Q: What does ωB97X-D3(BJ) give for the association complex formed by MoO₂Br₂ and AlCl₃ in the gas phase before they exchange ligands to yield MoO₂BrCl and AlBrCl₂ (singlet spin state)?
A: The Al-Br distance (bond that the reaction forms) is 4.28 Å and the Al-Br Mayer bond order (bond that the reaction forms) is 0.00.